Relaxed structures from a DFT study of these cases:
- a Si vacancy with added 2 H near the interface of pseudomorphic Si0.75Ge0.25 on Si(001)
- a Si vacancy near the interface of pseudomorphic Si0.75Ge0.25 on Si(001)

They can include metastable forms and reference structures, such as a clean host or a free molecule. Learned potentials proposed many of the starting structures, and made any amorphous part.

A periodic cell (Ge30H2Si209, charge -1, net moment 1 μB), relaxed in HSE06:
241
Lattice="12.174 0 0 0 12.174 0 0 0 32.9198" pbc="T T T"
Si 7.911 0.598 0.685
Si 11.561 1.854 0.692
Si 3.034 3.03 0.709
Si 6.675 4.287 0.686
Ge 10.339 5.474 0.712
Si 1.826 6.683 0.706
Si 5.463 7.924 0.704
Ge 9.116 9.134 0.712
Ge 0.626 10.306 0.69
Si 4.266 11.564 0.714
Ge 0.013 0.027 2.089
Si 3.659 1.216 2.08
Ge 7.309 2.445 2.082
Si 10.968 3.634 2.106
Si 2.405 4.85 2.06
Si 6.105 6.111 2.054
Si 9.75 7.311 2.121
Si 1.23 8.478 2.109
Si 4.855 9.739 2.087
Si 8.469 10.981 2.088
Ge 4.247 5.501 3.44
Si 7.91 6.715 3.437
Si 1.865 0.614 3.47
Si 5.468 1.8 3.463
Si 9.163 3.033 3.479
Si 0.602 4.28 3.461
Si 11.581 7.897 3.479
Si 3.039 9.14 3.469
Si 6.667 10.358 3.463
Ge 10.304 11.573 3.501
Si 6.089 0.009 4.844
Si 3.612 7.326 4.845
Si 7.296 8.523 4.792
Si 10.976 9.714 4.832
Si 2.47 10.98 4.829
Si 9.72 1.252 4.9
Ge 1.211 2.44 4.874
Ge 4.87 3.631 4.882
Ge 8.535 4.885 4.857
Si 0.007 6.083 4.86
Si 7.887 0.651 6.229
Si 1.824 6.69 6.231
Ge 5.482 7.894 6.211
Ge 9.137 9.087 6.208
Ge 0.622 10.377 6.23
Si 4.263 11.626 6.207
Si 11.534 1.834 6.277
Si 3.031 3.058 6.293
Si 6.709 4.261 6.27
Si 10.386 5.473 6.257
Si 3.66 1.236 7.629
Si 7.306 2.451 7.629
Si 10.962 3.661 7.646
Si 2.432 4.888 7.632
Si 6.085 6.063 7.632
Si 9.727 7.256 7.626
Si 1.213 8.507 7.591
Ge 4.887 9.799 7.61
Ge 8.545 10.988 7.621
Si 0.002 0.04 7.652
Si 1.836 0.645 8.999
Si 5.479 1.87 8.991
Si 9.131 3.043 9.004
Si 0.616 4.28 9.009
Si 4.267 5.458 8.996
Si 7.909 6.66 8.982
Ge 11.559 7.928 9.013
Ge 3.01 9.156 9.013
Si 6.718 10.372 9.014
Si 10.381 11.589 9.036
Ge 6.127 0.048 10.393
Si 9.737 1.229 10.379
Si 1.257 2.469 10.369
Si 4.873 3.664 10.392
Si 8.495 4.857 10.361
Si 0.032 6.089 10.396
Ge 3.667 7.28 10.423
Ge 7.325 8.517 10.387
Si 10.959 9.777 10.424
Si 2.379 11.003 10.383
Ge 10.325 5.527 11.75
Si 7.962 0.654 11.808
Ge 11.594 1.815 11.76
Si 3.047 3.083 11.766
Si 6.7 4.272 11.76
Si 1.813 6.689 11.807
Si 5.512 7.886 11.809
Si 9.145 9.178 11.794
Si 0.613 10.359 11.782
Ge 4.225 11.598 11.771
Si 3.62 1.272 13.147
Si 1.244 8.541 13.138
Si 7.34 2.486 13.152
Ge 10.961 3.679 13.196
Si 2.448 4.884 13.17
Si 6.121 6.074 13.169
Si 9.707 7.357 13.16
Ge 4.89 9.731 13.192
Si 8.537 10.992 13.166
Si 0.014 12.15 13.176
Si 1.839 0.608 14.513
Ge 5.483 1.853 14.534
Si 4.286 5.488 14.523
Ge 11.562 7.967 14.534
Si 10.357 11.572 14.536
Si 9.103 3.121 14.579
Si 0.644 4.288 14.553
Si 7.922 6.72 14.555
Si 3.03 9.121 14.559
Si 6.741 10.374 14.563
Si 6.09 -0.001 15.927
Ge 9.722 1.246 15.923
Ge 1.231 2.437 15.934
Si 4.887 3.703 15.936
Si 3.695 7.301 15.896
Si 7.337 8.548 15.921
Si 10.939 9.79 15.948
Si 2.449 10.98 15.884
Si 8.56 4.947 15.975
Ge 0.005 6.097 15.973
Si 0.628 10.411 17.245
Si 7.875 0.623 17.311
Si 11.552 1.859 17.336
Si 3.086 3.068 17.311
Si 6.713 4.306 17.293
Si 1.907 6.703 17.28
Si 5.505 7.931 17.271
Si 9.138 9.133 17.325
Si 4.262 11.568 17.274
Si 10.328 5.612 17.428
Si 1.348 8.591 18.541
Si 3.663 1.218 18.649
Si 4.898 9.752 18.641
Si 8.519 10.981 18.645
Si 12.159 0.011 18.665
Si 7.297 2.464 18.652
Si 10.939 3.698 18.672
Si 2.447 4.879 18.673
Si 6.1 6.116 18.663
Si 9.843 7.49 18.854
H 0.159 8.221 19.343
Si 1.833 0.588 20.005
Si 5.481 1.829 20.015
Si 9.122 3.053 20.025
Si 0.621 4.222 20.021
Si 4.275 5.482 20.019
Si 7.934 6.739 20.003
Si 3.086 9.142 20.004
Si 6.71 10.351 20.012
Si 10.339 11.534 20.025
H 11.773 7.106 20.644
Si 10.875 9.554 21.17
Si 9.727 1.206 21.358
Si 1.221 2.399 21.372
Si 4.867 3.65 21.377
Si 8.51 4.891 21.364
Si 3.641 7.298 21.371
Si 7.279 8.52 21.389
Si 2.405 10.93 21.369
Si 6.074 12.167 21.369
Si 0.03 5.955 21.473
Si 0.5 10.261 22.609
Si 7.906 0.593 22.728
Si 11.554 1.796 22.724
Si 3.04 3.03 22.732
Si 6.696 4.258 22.73
Si 5.456 7.91 22.736
Si 9.136 9.133 22.694
Si 4.237 11.553 22.723
Si 10.326 5.433 22.767
Si 1.843 6.67 22.763
Si 12.158 12.104 24.033
Si 3.641 1.201 24.089
Si 7.298 2.422 24.085
Si 10.941 3.609 24.108
Si 2.445 4.847 24.11
Si 6.078 6.081 24.091
Si 9.727 7.304 24.073
Si 1.188 8.523 24.059
Si 4.85 9.735 24.092
Si 8.511 10.933 24.081
Si 1.796 0.581 25.419
Si 5.47 1.812 25.445
Si 7.91 6.689 25.442
Si 11.553 7.9 25.437
Si 3.013 9.129 25.432
Si 6.683 10.339 25.445
Si 10.34 11.547 25.432
Si 9.116 3.014 25.463
Si 0.6 4.245 25.451
Si 4.265 5.462 25.462
Si 9.733 1.19 26.813
Si 1.207 2.411 26.797
Si 4.869 3.635 26.813
Si 8.512 4.856 26.805
Si 12.163 6.077 26.804
Si 3.635 7.302 26.794
Si 7.295 8.512 26.803
Si 10.947 9.726 26.8
Si 2.421 10.951 26.8
Si 6.075 12.161 26.808
Si 7.901 0.592 28.17
Si 11.559 1.816 28.169
Si 3.034 3.028 28.161
Si 6.69 4.247 28.172
Si 10.337 5.465 28.165
Si 1.817 6.69 28.161
Si 5.465 7.904 28.155
Si 9.122 9.123 28.165
Si 0.599 10.34 28.162
Si 4.245 11.559 28.166
Si 3.645 1.212 29.532
Si 7.297 2.42 29.532
Si 10.951 3.644 29.533
Si 2.429 4.862 29.518
Si 6.069 6.078 29.521
Si 9.726 7.293 29.52
Si 1.214 8.518 29.523
Si 4.864 9.729 29.517
Si 8.514 10.947 29.532
Si 12.172 12.166 29.526
Si 1.821 0.603 30.892
Si 5.469 1.821 30.898
Si 9.121 3.033 30.891
Si 0.611 4.259 30.886
Si 4.248 5.473 30.892
Si 7.894 6.692 30.878
Si 11.557 7.902 30.873
Si 3.047 9.12 30.884
Si 6.682 10.342 30.886
Si 10.345 11.568 30.884
Si 8.489 4.863 32.233
Si 0.016 6.094 32.241
Si 7.268 8.51 32.239
Si 10.949 9.731 32.217
Si 2.471 10.956 32.238
Si 9.74 1.214 32.259
Si 1.216 2.434 32.252
Si 4.852 3.65 32.26
Si 3.644 7.299 32.262
Si 6.082 12.166 32.256

A periodic cell (Ge30H2Si209, charge -2), relaxed in HSE06:
241
Lattice="12.174 0 0 0 12.174 0 0 0 32.9198" pbc="T T T"
Si 7.917 0.598 0.681
Si 11.567 1.854 0.689
Si 3.039 3.03 0.707
Si 6.681 4.288 0.684
Ge 10.346 5.474 0.71
Si 1.832 6.683 0.704
Si 5.471 7.925 0.704
Ge 9.123 9.134 0.708
Ge 0.633 10.306 0.684
Si 4.272 11.564 0.711
Ge 0.016 0.024 2.084
Si 3.662 1.214 2.077
Ge 7.312 2.443 2.079
Si 10.971 3.632 2.103
Si 2.407 4.848 2.057
Si 6.108 6.108 2.052
Si 9.754 7.309 2.118
Si 1.233 8.476 2.106
Si 4.859 9.738 2.085
Si 8.472 10.979 2.084
Ge 4.25 5.495 3.437
Si 7.913 6.71 3.435
Si 1.868 0.609 3.467
Si 5.471 1.795 3.46
Si 9.166 3.029 3.476
Si 0.605 4.274 3.459
Si 11.584 7.892 3.476
Si 3.042 9.135 3.465
Si 6.672 10.353 3.459
Ge 10.307 11.568 3.496
Si 6.09 0.002 4.84
Si 3.612 7.318 4.841
Si 7.298 8.517 4.788
Si 10.976 9.707 4.829
Si 2.47 10.973 4.825
Si 9.721 1.245 4.896
Ge 1.212 2.433 4.871
Ge 4.871 3.624 4.88
Ge 8.535 4.878 4.855
Si 0.007 6.076 4.858
Si 7.888 0.641 6.226
Si 1.824 6.681 6.228
Ge 5.482 7.883 6.206
Ge 9.137 9.077 6.205
Ge 0.623 10.367 6.226
Si 4.264 11.616 6.203
Si 11.535 1.825 6.275
Si 3.031 3.048 6.291
Si 6.71 4.251 6.268
Si 10.386 5.463 6.256
Si 0.001 0.028 7.649
Si 3.658 1.223 7.625
Si 7.306 2.438 7.625
Si 10.962 3.649 7.644
Si 2.43 4.877 7.629
Si 6.083 6.052 7.629
Si 9.724 7.245 7.625
Si 1.209 8.496 7.588
Ge 4.882 9.785 7.604
Ge 8.542 10.976 7.619
Si 1.834 0.631 8.995
Si 5.479 1.853 8.987
Si 9.129 3.027 9.001
Si 0.616 4.266 9.009
Si 4.264 5.445 8.992
Si 7.905 6.645 8.982
Ge 11.556 7.914 9.012
Ge 3.005 9.142 9.009
Si 6.713 10.352 9.007
Si 10.38 11.575 9.033
Ge 6.117 0.022 10.385
Si 9.736 1.212 10.377
Si 1.257 2.453 10.367
Si 4.87 3.647 10.384
Si 8.49 4.839 10.359
Si 0.028 6.073 10.397
Ge 3.658 7.264 10.419
Ge 7.316 8.501 10.387
Si 10.954 9.762 10.424
Si 2.372 10.988 10.381
Ge 10.32 5.507 11.748
Si 7.955 0.619 11.795
Ge 11.595 1.796 11.759
Si 3.05 3.061 11.762
Si 6.692 4.252 11.756
Si 1.808 6.673 11.808
Si 5.498 7.87 11.807
Si 9.139 9.159 11.793
Si 0.608 10.34 11.783
Ge 4.216 11.579 11.771
Si 7.318 2.443 13.128
Si 1.238 8.523 13.143
Si 3.608 1.249 13.151
Ge 10.963 3.66 13.195
Si 2.451 4.863 13.161
Si 6.098 6.053 13.163
Si 9.7 7.338 13.156
Ge 4.866 9.709 13.195
Si 8.537 10.969 13.171
Si 0.015 12.133 13.178
Si 1.837 0.572 14.527
Ge 5.473 1.829 14.538
Si 9.087 3.055 14.537
Si 0.654 4.268 14.546
Si 4.268 5.482 14.534
Si 7.902 6.7 14.535
Ge 11.554 7.941 14.536
Si 10.366 11.545 14.542
Si 3.014 9.103 14.579
Si 6.723 10.36 14.552
Ge 9.727 1.217 15.928
Ge 1.232 2.415 15.93
Si 4.862 3.682 15.933
Si 8.503 4.867 15.897
Si 3.639 7.279 15.926
Si 7.296 8.529 15.903
Si 2.408 10.942 15.922
Si 6.078 12.148 15.937
Ge 0.045 6.082 15.967
Si 10.978 9.774 15.959
Si 7.879 0.592 17.314
Si 11.568 1.821 17.341
Si 3.068 3.064 17.322
Si 6.689 4.277 17.285
Si 10.314 5.431 17.271
Si 5.469 7.921 17.272
Si 9.117 9.138 17.258
Si 0.654 10.267 17.343
Si 4.243 11.543 17.28
Si 1.859 6.773 17.373
Si 3.656 1.207 18.647
Si 9.636 7.261 18.563
Si 0.021 12.139 18.644
Si 7.297 2.445 18.651
Si 10.969 3.66 18.684
Si 2.405 4.88 18.669
Si 6.055 6.093 18.652
Si 4.85 9.729 18.663
Si 8.524 10.946 18.661
Si 1.035 8.438 18.81
H 10.84 7.573 19.374
Si 1.829 0.601 20.017
Si 5.475 1.828 20.012
Si 9.12 3.069 20.014
Si 4.235 5.483 20.016
Si 7.88 6.692 20.006
Si 2.986 9.097 19.953
Si 6.69 10.345 20.004
Si 10.349 11.599 20.009
Si 0.589 4.329 20.073
H 11.393 8.711 20.611
Si 12.137 6.294 21.21
Si 1.215 2.449 21.343
Si 2.443 10.928 21.346
Si 6.09 0 21.367
Si 9.735 1.244 21.365
Si 4.871 3.66 21.37
Si 8.549 4.896 21.384
Si 3.621 7.314 21.368
Si 7.299 8.526 21.37
Si 10.93 9.847 21.447
Si 7.916 0.611 22.727
Si 11.572 1.843 22.724
Si 3.034 3.054 22.722
Si 6.71 4.267 22.721
Si 10.449 5.498 22.664
Si 1.765 6.66 22.676
Si 5.463 7.907 22.715
Si 9.116 9.136 22.75
Si 4.255 11.562 22.716
Si 0.626 10.375 22.752
Si 0.009 0.023 24.097
Si 3.65 1.222 24.075
Si 7.308 2.438 24.086
Si 10.942 3.674 24.071
Si 2.437 4.892 24.075
Si 6.088 6.088 24.084
Si 9.756 7.279 24.059
Si 1.22 8.501 24.059
Si 4.868 9.737 24.079
Si 8.51 10.961 24.101
Si 5.477 1.827 25.438
Si 9.139 3.035 25.446
Si 0.609 4.266 25.428
Si 4.263 5.471 25.442
Si 7.928 6.69 25.429
Si 11.566 7.916 25.43
Si 3.035 9.126 25.43
Si 10.35 11.57 25.448
Si 1.832 0.626 25.454
Si 6.685 10.35 25.453
Si 6.079 0.003 26.808
Si 9.735 1.215 26.815
Si 1.22 2.453 26.806
Si 4.877 3.652 26.805
Si 8.522 4.863 26.799
Si 0.001 6.09 26.794
Si 3.655 7.304 26.793
Si 7.312 8.514 26.795
Si 10.959 9.737 26.799
Si 2.436 10.956 26.795
Si 7.908 0.603 28.169
Si 11.569 1.831 28.166
Si 3.049 3.051 28.165
Si 6.7 4.254 28.167
Si 10.349 5.474 28.157
Si 1.829 6.7 28.155
Si 5.482 7.907 28.152
Si 9.132 9.132 28.161
Si 0.612 10.35 28.158
Si 4.254 11.567 28.166
Si 0.007 0.002 29.52
Si 3.651 1.223 29.528
Si 7.303 2.429 29.531
Si 10.958 3.655 29.53
Si 2.44 4.878 29.521
Si 6.081 6.082 29.52
Si 9.736 7.299 29.515
Si 1.224 8.525 29.519
Si 4.876 9.733 29.513
Si 8.519 10.954 29.528
Si 1.829 0.609 30.889
Si 5.475 1.826 30.896
Si 9.129 3.038 30.888
Si 0.619 4.266 30.884
Si 4.258 5.481 30.893
Si 7.904 6.695 30.875
Si 11.566 7.907 30.867
Si 3.057 9.124 30.88
Si 6.691 10.345 30.885
Si 10.353 11.573 30.877
Si 1.221 2.438 32.249
Si 8.496 4.866 32.231
Si 0.022 6.098 32.238
Si 7.274 8.511 32.237
Si 10.955 9.734 32.211
Si 2.478 10.959 32.233
Si 9.747 1.217 32.254
Si 4.857 3.653 32.258
Si 3.652 7.305 32.262
Si 6.088 12.169 32.253

A periodic cell (Ge30H2Si209, charge +2), relaxed in HSE06:
241
Lattice="12.174 0 0 0 12.174 0 0 0 32.9198" pbc="T T T"
Si 7.916 0.59 0.696
Si 11.566 1.846 0.701
Si 3.038 3.023 0.72
Si 6.681 4.279 0.698
Ge 10.345 5.466 0.723
Si 1.83 6.675 0.717
Si 5.469 7.916 0.716
Ge 9.121 9.126 0.724
Ge 0.631 10.299 0.701
Si 4.271 11.556 0.726
Ge 0.015 0.018 2.095
Si 3.662 1.208 2.087
Ge 7.313 2.436 2.09
Si 10.973 3.625 2.113
Si 2.408 4.842 2.067
Si 6.109 6.101 2.062
Si 9.755 7.302 2.128
Si 1.234 8.47 2.116
Si 4.859 9.73 2.094
Si 8.473 10.972 2.095
Ge 4.251 5.491 3.443
Si 7.914 6.705 3.441
Si 1.868 0.605 3.473
Si 5.471 1.791 3.466
Si 9.168 3.024 3.482
Si 0.606 4.27 3.465
Si 11.585 7.888 3.482
Si 3.042 9.131 3.471
Si 6.672 10.348 3.465
Ge 10.308 11.564 3.503
Si 6.093 -0.001 4.842
Si 3.614 7.315 4.844
Si 7.3 8.513 4.79
Si 10.98 9.704 4.832
Si 2.472 10.971 4.827
Si 9.725 1.241 4.9
Ge 1.213 2.431 4.874
Ge 4.872 3.621 4.88
Ge 8.538 4.875 4.856
Si 0.009 6.073 4.861
Si 7.89 0.64 6.224
Si 1.827 6.68 6.226
Ge 5.485 7.882 6.204
Ge 9.14 9.075 6.202
Ge 0.625 10.367 6.225
Si 4.266 11.616 6.201
Si 11.538 1.824 6.275
Si 3.034 3.048 6.288
Si 6.712 4.25 6.263
Si 10.389 5.461 6.253
Si 0.007 0.028 7.645
Si 3.662 1.225 7.62
Si 7.309 2.439 7.62
Si 10.964 3.649 7.64
Si 2.434 4.877 7.624
Si 6.086 6.051 7.622
Si 9.728 7.244 7.618
Si 1.214 8.497 7.581
Ge 4.889 9.787 7.597
Ge 8.548 10.975 7.61
Si 1.842 0.633 8.988
Si 5.482 1.858 8.976
Si 9.131 3.03 8.993
Si 0.619 4.267 8.998
Si 4.269 5.446 8.983
Si 7.909 6.645 8.97
Ge 11.561 7.916 9
Ge 3.012 9.146 8.997
Si 6.72 10.357 8.997
Si 10.383 11.576 9.022
Si 8.491 4.843 10.348
Ge 6.127 0.032 10.371
Si 9.737 1.215 10.363
Si 1.263 2.458 10.354
Si 4.875 3.651 10.374
Si 0.035 6.078 10.38
Ge 3.666 7.27 10.402
Ge 7.323 8.503 10.368
Si 10.961 9.764 10.407
Si 2.385 10.989 10.37
Ge 11.598 1.8 11.734
Si 3.056 3.067 11.747
Si 6.696 4.258 11.747
Ge 10.325 5.51 11.725
Si 7.958 0.634 11.783
Si 1.818 6.674 11.788
Si 5.509 7.874 11.787
Si 9.142 9.166 11.769
Si 0.615 10.348 11.762
Ge 4.231 11.587 11.756
Si 3.624 1.258 13.131
Si 7.326 2.461 13.124
Si 2.459 4.87 13.145
Si 6.1 6.062 13.149
Si 9.703 7.342 13.125
Si 1.256 8.531 13.111
Si 8.536 10.977 13.143
Ge 10.965 3.663 13.165
Ge 4.89 9.711 13.175
Si 0.021 12.141 13.152
Si 1.842 0.599 14.491
Ge 5.482 1.837 14.523
Si 9.107 3.07 14.528
Si 0.657 4.257 14.513
Si 4.275 5.481 14.523
Si 7.917 6.706 14.515
Ge 11.561 7.952 14.486
Si 3.03 9.111 14.545
Si 6.741 10.373 14.544
Si 10.358 11.568 14.5
Ge 9.725 1.222 15.908
Ge 1.241 2.425 15.915
Si 4.871 3.686 15.921
Si 8.493 4.888 15.891
Ge 0.043 6.09 15.901
Si 3.665 7.297 15.897
Si 7.299 8.514 15.887
Si 10.975 9.786 15.889
Si 2.462 10.978 15.856
Si 6.089 12.158 15.921
Si 0.639 10.415 17.213
Si 7.882 0.604 17.298
Si 11.562 1.839 17.307
Si 3.077 3.066 17.307
Si 6.701 4.269 17.282
Si 10.366 5.424 17.267
Si 1.872 6.709 17.302
Si 5.484 7.924 17.271
Si 9.147 9.19 17.251
Si 4.255 11.567 17.266
Si 9.428 7.203 18.411
Si 1.271 8.609 18.549
Si 0.03 0.015 18.638
Si 3.665 1.22 18.642
Si 7.292 2.436 18.649
Si 6.074 6.088 18.63
Si 4.853 9.742 18.634
Si 10.952 3.64 18.682
Si 2.442 4.883 18.668
Si 8.482 10.955 18.66
H 0.02 8.321 19.321
Si 1.837 0.626 20.011
Si 5.476 1.825 20.019
Si 9.117 3.026 20.013
Si 0.608 4.27 20.024
Si 4.266 5.478 20.033
Si 3.036 9.136 20.013
Si 6.665 10.345 20.015
Si 10.346 11.58 19.958
Si 7.893 6.674 20.07
H 11.615 7.169 20.689
Si 9.734 1.215 21.402
Si 1.218 2.439 21.379
Si 4.864 3.644 21.384
Si 8.519 4.828 21.405
Si 3.634 7.304 21.375
Si 7.267 8.529 21.377
Si 2.451 10.973 21.361
Si 6.08 12.172 21.379
Si 12.143 6.01 21.476
Si 10.846 10.049 21.628
Si 7.905 0.589 22.742
Si 11.571 1.818 22.74
Si 3.038 3.041 22.745
Si 5.457 7.898 22.749
Si 4.262 11.562 22.748
Si 6.682 4.242 22.752
Si 10.321 5.415 22.801
Si 1.823 6.687 22.754
Si 9.085 9.07 22.775
Si 0.669 10.335 22.767
Si 12.159 0.008 24.122
Si 3.649 1.213 24.102
Si 7.3 2.417 24.11
Si 10.944 3.605 24.148
Si 2.43 4.858 24.112
Si 6.079 6.073 24.107
Si 9.74 7.263 24.14
Si 1.215 8.493 24.131
Si 4.864 9.731 24.102
Si 8.518 10.963 24.127
Si 1.836 0.597 25.471
Si 5.473 1.81 25.466
Si 9.116 3.006 25.489
Si 0.608 4.245 25.474
Si 4.257 5.463 25.469
Si 7.898 6.675 25.479
Si 11.561 7.897 25.487
Si 3.047 9.121 25.473
Si 6.683 10.323 25.474
Si 10.348 11.546 25.482
Si 1.213 2.422 26.832
Si 4.868 3.636 26.825
Si 8.514 4.846 26.834
Si 12.171 6.066 26.839
Si 3.65 7.289 26.826
Si 7.301 8.503 26.836
Si 10.955 9.723 26.842
Si 2.435 10.945 26.83
Si 6.085 12.162 26.828
Si 9.732 1.194 26.851
Si 7.902 0.586 28.198
Si 11.566 1.813 28.195
Si 3.047 3.028 28.186
Si 6.687 4.242 28.191
Si 10.34 5.458 28.19
Si 1.827 6.685 28.188
Si 5.473 7.895 28.186
Si 9.125 9.118 28.194
Si 0.612 10.337 28.19
Si 4.26 11.552 28.19
Si 2.436 4.857 29.542
Si 6.077 6.069 29.545
Si 9.732 7.286 29.544
Si 1.221 8.511 29.547
Si 4.871 9.722 29.541
Si 0.006 12.162 29.548
Si 3.654 1.208 29.55
Si 7.296 2.417 29.552
Si 10.955 3.639 29.556
Si 8.517 10.942 29.557
Si 1.83 0.598 30.909
Si 5.473 1.815 30.918
Si 9.123 3.026 30.907
Si 0.616 4.253 30.904
Si 4.255 5.466 30.912
Si 7.9 6.684 30.898
Si 11.563 7.896 30.891
Si 3.053 9.114 30.904
Si 6.688 10.335 30.907
Si 10.352 11.561 30.901
Si 8.495 4.855 32.249
Si 10.954 9.723 32.232
Si 9.744 1.207 32.272
Si 1.222 2.428 32.265
Si 4.856 3.643 32.277
Si 0.021 6.087 32.256
Si 3.65 7.292 32.278
Si 7.274 8.502 32.256
Si 2.476 10.95 32.253
Si 6.087 12.159 32.272
